Computed values

α-cristobalite SiO2(101) surface with 4.9 single silanol groups/nm², reaction O-W(NtBu)2(NMe2)* + H2 → O-WH(NtBu)2* + HNMe2 (co-reactant's ligand exchange; following O-H* + W(NtBu)2(NMe2)2 → O-W(NtBu)2(NMe2)* + HNMe2; the grafted W is bonded to one O of the surface), 1.63 nm² surface cell; RPBE//r²SCAN+rVV10 (remark: r2SCAN+rVV10 missed its lab check on barriers); barrier height ΔE‡ referenced to the adsorbed reactant state 1.70 eV; TS energy relative to isolated reactants 1.70 eV; reverse barrier from the adsorbed products 1.40 eV